First-principles data

## bilayer of GaSe-type GaInS2 (S-In-Ga-S from the bottom) on SnSe2 midway between AbC AbbA and AbC BccB stacking, sites lettered from the bottom, anions in capitals, strained to a common lattice
HSE06-D3(BJ) on r²SCAN+rVV10 geometries results
remark: not checked against measurements
electrostatic potential difference (vacuum above minus vacuum below): 350.2 mV

## bilayer of SnSSe (S-Sn-Se from the bottom) midway between AbC AbC and AbC BcA stacking, sites lettered from the bottom, anions in capitals
HSE06-D3(BJ) on r²SCAN+rVV10 geometries results
remark: not checked against measurements
electrostatic potential difference (vacuum above minus vacuum below): 609.8 mV

## a parallel bilayer of CdI2-type ZnBr2 on SnS2 in AbC AbC stacking, sites lettered from the bottom, anions in capitals, strained to a common lattice
rev-vdW-DF2 results
remark: not checked against measurements
electrostatic potential difference (vacuum above minus vacuum below): 137.1 mV
frequency of the shearing vibration between rigid layers: 16.5 cm⁻¹
out-of-plane rigid-layer mode frequency: 30.3 cm⁻¹

## bilayer of α-In2Se3-type Al2Te3 (fourfold side down) midway between AbBcA BaAcB and AbBcA CbBaC stacking, sites lettered from the bottom, anions in capitals
optB86b-vdW results
remark: not checked against measurements; rough, as the gap is nearly or fully closed
electrostatic potential difference (vacuum above minus vacuum below): -2105.9 mV

## a parallel bilayer of GaSe-type InS on ZrSe2 in AbC AbbA stacking, sites lettered from the bottom, anions in capitals, strained to a common lattice
rev-vdW-DF2 results
remark: not checked against measurements
electrostatic potential difference (vacuum above minus vacuum below): -25.1 mV
frequency of the shearing vibration between rigid layers: 16.9 cm⁻¹
out-of-plane rigid-layer mode frequency: 29.6 cm⁻¹

## bilayer of BiTeI (Te-Bi-I from the bottom) in AbC AcB stacking, sites lettered from the bottom, anions in capitals
optB86b-vdW results
remark: not checked against measurements
electrostatic potential difference (vacuum above minus vacuum below): -763.7 mV
frequency of the shearing vibration between rigid layers: 11.2 cm⁻¹
out-of-plane rigid-layer mode frequency: 21.7 cm⁻¹

## bilayer of GaSe-type GaInSe2 (Se-In-Ga-Se from the bottom) on GaSe-type GaInSe2 (Se-Ga-In-Se from the bottom) in AbbA BccB stacking, sites lettered from the bottom, anions in capitals
rev-vdW-DF2 results
remark: not checked against measurements
electrostatic potential difference (vacuum above minus vacuum below): -12.7 mV
frequency of the shearing vibration between rigid layers: 12.5 cm⁻¹
out-of-plane rigid-layer mode frequency: 23.8 cm⁻¹
average electrostatic potential at the top-layer atoms relative to the bottom-layer atoms: -13.2 mV

## ZrSSe stacked AbC BaC on a ZrS2 layer, its Se side down and S side up (Se-Zr-S), sites lettered from the bottom, anions in capitals, strained to a common lattice
rev-vdW-DF2 results
remark: not checked against measurements
electrostatic potential difference (vacuum above minus vacuum below): -48.2 mV
frequency of the shearing vibration between rigid layers: 15.6 cm⁻¹
out-of-plane rigid-layer mode frequency: 36.9 cm⁻¹

## a bilayer of SnSSe (Se-Sn-S from the bottom) on PtSe2 midway between AbC AbC and AbC BcA stacking, sites lettered from the bottom, anions in capitals, strained to a common lattice
HSE06-D3(BJ) on r²SCAN+rVV10 geometries results
remark: not checked against measurements
electrostatic potential difference (vacuum above minus vacuum below): -238.9 mV

## bilayer of H-WSeTe (Se-W-Te from the bottom) in AbA BaB stacking, sites lettered from the bottom, anions in capitals
HSE06-D3(BJ) on r²SCAN+rVV10 geometries results
remark: not checked against measurements
electrostatic potential difference (vacuum above minus vacuum below): 1458.4 mV

## SnS2-supported ZrSSe layer (Se-Zr-S bottom to top) in the registry halfway between AbC AbC and AbC BcA, sites lettered from the bottom, anions in capitals, strained to a common lattice
optB86b-vdW results
remark: not checked against measurements
electrostatic potential difference (vacuum above minus vacuum below): 48.4 mV

## bilayer of GaSe-type GaInS2 (S-In-Ga-S from the bottom) on GaSe-type GaInS2 (S-Ga-In-S from the bottom) in AbbA BccB stacking, sites lettered from the bottom, anions in capitals
HSE06-D3(BJ) on r²SCAN+rVV10 geometries results
remark: not checked against measurements
electrostatic potential difference (vacuum above minus vacuum below): 3.5 mV

## bilayer of GaSe-type GaInS2 (S-In-Ga-S from the bottom) on ZrS2 in AbC BccB stacking, sites lettered from the bottom, anions in capitals, strained to a common lattice
HSE06-D3(BJ) on r²SCAN+rVV10 geometries results
remark: not checked against measurements
electrostatic potential difference (vacuum above minus vacuum below): 424.8 mV

## bilayer of GaSe-type GaInSe2 (Se-Ga-In-Se from the bottom) on SnSe2 in AbC AbbA stacking, sites lettered from the bottom, anions in capitals, strained to a common lattice
HSE06-D3(BJ) on r²SCAN+rVV10 geometries results
remark: not checked against measurements
electrostatic potential difference (vacuum above minus vacuum below): -237.8 mV

## AbbA BccB stacking configuration of a parallel GaSe bilayer, at +2% biaxial strain, sites lettered from the bottom, anions in capitals
HSE06-D3(BJ) on r²SCAN+rVV10 geometries results
remark: not checked against measurements
electrostatic potential difference (vacuum above minus vacuum below): -12.9 mV

## a parallel bilayer of MgBr2 on ZrSe2 in AbC AbC stacking, sites lettered from the bottom, anions in capitals, strained to a common lattice
optB86b-vdW results
remark: not checked against measurements
electrostatic potential difference (vacuum above minus vacuum below): 144.8 mV
frequency of the shearing vibration between rigid layers: 15.9 cm⁻¹
out-of-plane rigid-layer mode frequency: 31.5 cm⁻¹

## bilayer of GaSe-type Ga2SSe (Se-Ga-Ga-S from the bottom) on HfS2 in AbC BaaB stacking, sites lettered from the bottom, anions in capitals, strained to a common lattice
HSE06-D3(BJ) on r²SCAN+rVV10 geometries results
remark: not checked against measurements
electrostatic potential difference (vacuum above minus vacuum below): -243.1 mV

## a bilayer of PtSSe (Se-Pt-S from the bottom) on GaS in AbbA AbC stacking, sites lettered from the bottom, anions in capitals, strained to a common lattice
rev-vdW-DF2 results
remark: not checked against measurements
electrostatic potential difference (vacuum above minus vacuum below): -777.0 mV

## bilayer of H-WSTe (S-W-Te from the bottom) in AbA BaB stacking, sites lettered from the bottom, anions in capitals
r²SCAN+rVV10 results
remark: not checked against measurements; rough, as the gap is nearly or fully closed
electrostatic potential difference (vacuum above minus vacuum below): 2724.5 mV
Δne transferred from the lower to the upper layer: 5.80 ×10¹² cm⁻²

## parallel bilayer of CdI2-type ZnBr2 on ZrSe2 midway between AbC AbC and AbC BcA stacking, sites lettered from the bottom, anions in capitals, strained to a common lattice
optB86b-vdW results
remark: not checked against measurements
electrostatic potential difference (vacuum above minus vacuum below): 101.2 mV

## 4-layer GaS stack in AbbA BccB CaaC BccB stacking order, sites lettered from the bottom, anions in capitals
HSE06-D3(BJ) on r²SCAN+rVV10 geometries results
remark: not checked against measurements
electrostatic potential difference (vacuum above minus vacuum below): -7.0 mV
out-of-plane 2D polarization (positive upward): -0.062 pC/m

## SWSe/SeWS bilayer of Janus WSSe in the AbA BcB configuration, under a vertical pressure of 8 GPa, sites lettered from the bottom, anions in capitals
HSE06-D3(BJ) on r²SCAN+rVV10 geometries results
remark: not checked against measurements
electrostatic potential difference (vacuum above minus vacuum below): -107.0 mV

## SeMoS/SMoSe bilayer of Janus MoSSe in the AbA BcB configuration, under a vertical pressure of 4 GPa, sites lettered from the bottom, anions in capitals
HSE06-D3(BJ) on r²SCAN+rVV10 geometries results
remark: not checked against measurements
electrostatic potential difference (vacuum above minus vacuum below): -113.9 mV

## HfSSe stacked AbC BaC on a HfSe2 layer, its Se side down and S side up (Se-Hf-S), sites lettered from the bottom, anions in capitals, strained to a common lattice
optB86b-vdW results
remark: not checked against measurements
electrostatic potential difference (vacuum above minus vacuum below): -55.0 mV
frequency of the shearing vibration between rigid layers: 12.1 cm⁻¹
out-of-plane rigid-layer mode frequency: 27.8 cm⁻¹